According to HSE06 on r²SCAN+rVV10 geometries, rock salt-type Al0.67Sc0.33N:Zn,Hf (2.08% Zn, 2.08% Hf, relative to all cations) (fully relaxed Al30Sc16HfZnN48 supercell, one special quasi-random structure) (remark: this method missed its lab check) has a calculated band gap E_g (counting any defect levels) of 2.48 eV.
At the DFT-LDA level, a bilayer of WSiGeN4 (N-Si-N-W-N-Ge-N from the bottom) on MoSi2N4 in AbBcBbA BcCaCcB stacking (registry given bottom first, anions in caps, strained to a shared lattice constant a) (remark: not checked against measurements) shows a calculated band gap E_g of 1.47 eV.
According to HSE, P21/c monoclinic HfO2 in which S occupies 3.12% of the anion sites (no external stress, supercell composition Hf32O62S2) (remark: not checked against measurements) has a calculated band gap E_g (counting any defect levels) of 4.08 eV.
According to HSE06 on r²SCAN+rVV10 geometries, a rock-salt MgO supercell with 8 of its 16 Mg atoms replaced by Be (energetically most favorable arrangement found, stress-free cell (I41/a)) (remark: not checked against measurements; the rock-salt cell is probably only metastable; the rock-salt cell is far from its ideal form) has a calculated band gap E_g of 6.66 eV.
According to r²SCAN+rVV10, layered hexagonal (held flat) AlN with O on 6.25% of anion sites and compensating vacancies on 2.08% of cation sites (clamped to the wurtzite phase's (0001) plane at +2% biaxial strain, Al47N45O3 cell) (remark: the same calculation in HSE06 missed its lab check) has a calculated band gap E_g (counting any defect levels) of 4.20 eV.
At the DFT-LDA level, rock salt Al0.75Sc0.25N with Zn on 2.08% of the cation sites and Zr on 2.08% of the cation sites (stress-free, one quasi-random Al34Sc12ZrZnN48 cell) (remark: the same calculation in HSE06 missed its lab check) shows a calculated band gap E_g (counting any defect levels) of 1.30 eV.
According to r²SCAN, antimony-doped wurtzite AlN (8.33% of cation sites) (fully relaxed Al44Sb4N48 supercell, one special quasi-random structure) (remark: the same calculation in HSE06 missed its lab check) has a calculated band gap E_g (counting any defect levels) of 1.46 eV.
At the DFT-LDA level, polar orthorhombic (Pca21) ZrO2 with In on 6.25% of the cation sites and compensating vacancies on 1.56% of the O sites (clamped to the polar phase's (111) plane at -2% biaxial strain, in its own lowest orientation, one quasi-random Zr30In2O63 cell) (remark: not checked against measurements) shows a calculated band gap E_g (counting any defect levels) of 3.41 eV.
According to r²SCAN, Al- and Ta-codoped o-ZrO2 (Pca2₁), Al at 6.25% and Ta at 6.25% of the cation sublattice (polar-phase (001) in-plane lattice, ε_∥ = -2%, this phase in its lowest-energy epitaxial orientation, single quasirandom Zr28Al2Ta2O64 supercell) (remark: not checked against measurements) has a calculated band gap E_g (counting any defect levels) of 4.16 eV.
According to GGA-PBEsol, aluminum-doped HfO2, antipolar orthorhombic phase (Pbca), 12.5% of cation sites doped, 3.12% of oxygen sites vacant as compensation (polar-phase (001) in-plane lattice, ε_∥ = 0%, this phase in its lowest-energy epitaxial orientation, single quasirandom Hf28Al4O62 supercell) (remark: not checked against measurements) has a calculated band gap E_g (counting any defect levels) of 3.93 eV.
According to HSE06 on r²SCAN+rVV10 geometries, the 180° DW on (010) in o-ZrO2 (Pca21) (with the tetragonal pattern reversed and the polar layers in register, which is locally Pbca) (remark: not checked against measurements) has a calculated band gap E_g (of a single domain, on the supercell's k-mesh) of 5.53 eV and a calculated band gap E_g (with the walls, on the supercell's k-mesh) of 5.48 eV.
According to GGA-PBEsol, perovskite KTaO3:Nb (2 Nb_Ta per 8 f.u.) (SG Cm, 1 SQS cell, unstressed) (remark: not checked against measurements) has a calculated band gap E_g of 2.03 eV.